Calculations on tetragonal CuAg2PS4 (space group I-4) with r²SCAN yield an elastic constant (C11) of 89.6 GPa, an elastic constant (C12) of 63.5 GPa, an elastic constant (C13) of 59.3 GPa, an elastic constant (C33) of 77.1 GPa, an elastic constant (C44) of 8.7 GPa and an elastic constant (C66) of 24.3 GPa.